Formula  Space group  Case  Theory  Remark  Result  measured
CsKSe  P4/nmm  -  r²SCAN+rVV10  doubtful: it includes the strain energy of another functional's geometry  energy of formation -1.3 eV/atom  -
Cu2HgSnSe2Te2  Fmm2  -1% uniaxial strain along [010]  r²SCAN  -  density of states within about 0.2 eV of the Fermi level 0.077 states/eV per atom; energy relative to the unstrained cell 0.459 meV/atom; uniaxial stress, positive in tension -0.561 GPa  -
ordered CaSe$_{0.8}$Te$_{0.2}$  I4/m  under biaxial strain of -1% in the (001) plane  WC  -  volume 26 Å³/atom  -
KBaHf$_{2}$O$_{6}$  Fm-3m  -  PBEsol+SOC  -  density of states within about 0.2 eV of the Fermi level 0.604 states/eV per atom  -
La2Ni2AsP  P-6m2  -  PBEsol  -  phonon-limited resistivity at 300 K 38 μΩ cm  -
NiCN$_{2}$  P-6m2  P = 4 GPa  B3LYP  -  net moment 0.0 μB/atom  -
YLuB2  P-1  -  PBEsol  -  calculated band gap 0.0 eV  -
ScIn2N3  P-3m1  -  r²SCAN  -  lattice constant a 3.275 Å; lattice constant c 7.924 Å; density 7.143 g/cm³; mean distance to the nearest neighbour 2.295 Å; shortest distance from Sc to its first shell of neighbours 2.265 Å; longest distance from Sc to its first shell of neighbours 2.265 Å  -
YPd$_{2}$Al  R-3m  -  r²SCAN  -  volume 19 Å³/atom  -
CaCl$_{2}$  P-3m1  -  r²SCAN+D3(BJ)  doubtful: two programs disagree under rev-vdW-DF2  lattice thermal conductivity along the c axis at 300 K 1.217 W/(m K)  CaCl2 (Pnnm): thermal conductivity 0.04 W/(cm K)
InGa$_{5}$As$_{6}$  P31m  uniaxial strain ε = +1.5% along [11-20]  GFN1-xTB (tight binding)  -  energy relative to the unstrained cell 1.313 meV/atom; uniaxial stress, positive in tension 1.176 GPa  -
BaZrAs$_{2}$O$_{8}$  P-3  -  r²SCAN  -  volume 16 Å³/atom  -
YC  R-3m  keeping the YB lattice  r²SCAN  without LO-TO splitting  top optical phonon 472 cm-1  -
Ge$_{3}$Si$_{2}$C  I-4m2  under biaxial strain of +1% in the (001) plane  HSE06  doubtful  calculated smallest direct gap 0.223 eV  -
Cd$_{5}$SSe$_{3}$Te  R3m  uniaxial strain ε = +2.4% along [11-20]  PBEsol  without LO-TO splitting  top optical phonon 272 cm-1  -
AuAlSe$_{2}$  P4$_{2}$/m  -  vdW-DF2  -  volume 33 Å³/atom  -
Mo$_{2}$NbRu$_{2}$Cu  P4mm  -  optB88-vdW  -  density of states within about 0.2 eV of the Fermi level 1.008 states/eV per atom  -
rutile RuO$_{2}$  -  shear strain of +5.4% between the [110] and [001] directions  HSE06  -  density of states within about 0.2 eV of the Fermi level 0.195 states/eV per atom  -
HfSnS$_{4}$  P3m1  under biaxial strain of -0.75% in the (0001) plane  PBEsol on HSE06 bands + SOC  -  electron mobility at 300 K (mean over directions) 27.33 cm²/(V s); electron mobility at 300 K (in the strained plane, on average) 39.87 cm²/(V s); electron mobility at 300 K (normal to the strained plane) 2.260 cm²/(V s); hole mobility at 300 K (mean over directions) 44.93 cm²/(V s); hole mobility at 300 K (in the strained plane, on average) 66.74 cm²/(V s)  -
Nb6IrPt  Pm-3  -  HSE06  -  calculated band gap 0.0 eV  -
SrRuTeO6  P312  -1.6% uniaxial strain along [0001]  HSE06  -  net moment 0.2 μB/atom  -
stannite Cu$_{2}$HgGeTe$_{4}$  I-42m  -  r²SCAN+D3(BJ)  doubtful: it includes the strain energy of another functional's geometry  energy of formation -0.1 eV/atom  -
ReWCr$_{10}$  C2/m  -  TM  doubtful: the run may have ended in a false, metastable or unconverged electronic or spin state  density of states within about 0.4 eV of the Fermi level 0.932 states/eV per atom; largest spin moment on one atom 0.001 μB  -
Cd$_{6}$Se$_{3}$STe$_{2}$  C2  -  PBEsol  -  energy of formation -0.5 eV/atom  -
HfMoSn2S8  C2/m  at 2 GPa  HSE06  -  calculated band gap 0.0 eV  -
BeO$_{2}$  Pa-3  -  r²SCAN  -  lattice constant a 4.276 Å; density 3.485 g/cm³; mean distance to the nearest neighbour 1.577 Å; shortest distance from Be to its first shell of neighbours 1.817 Å; longest distance from Be to its first shell of neighbours 1.817 Å  -
ordered InP$_{0.75}$Sb$_{0.25}$  R3m  -  PET-OMat-S (machine-learned potential)  without LO-TO splitting  top optical phonon 302 cm-1  -
K2NaLuF6  I4/m  -  r²SCAN  -  lowest optical phonon at the zone centre (negative if imaginary) -32.07 cm⁻¹; mean electronic relative permittivity 1.999; long-wavelength refractive index (mean over directions) 1.414; birefringence (extraordinary less ordinary index) 0.006  -
Ti4RhCu  Cmmm  -  PBEsol  -  density of states within about 0.2 eV of the Fermi level 0.528 states/eV per atom; shear modulus (Hill average) 69.16 GPa; Young's modulus (Hill average) 180.9 GPa; Poisson's ratio (Hill average) 0.308; longitudinal speed of sound in a polycrystal 6.117 km/s; transverse speed of sound in a polycrystal 3.222 km/s  -
Nb$_{2}$Ni  Fmmm  -  PBEsol  -  volume 15 Å³/atom  -
Mg$_{8}$In  I4/mmm  -  PET-OMat-S (machine-learned potential)  -  bulk modulus 35 GPa  -
Y2CrN  R-3m  -  SevenNet-l3i5 (machine-learned potential)  -  elastic constant C44 42.31 GPa; Poisson's ratio (Hill average) 0.274; longitudinal speed of sound in a polycrystal 4.346 km/s; transverse speed of sound in a polycrystal 2.425 km/s; elastic Debye temperature 295.0 K  -